trigonal ordered MgS0.5Te0.5 (P3m1), (11-20) surface, 8.6 Å thick layer by GGA-PBEsol => surface energy γ 0.3 J/m²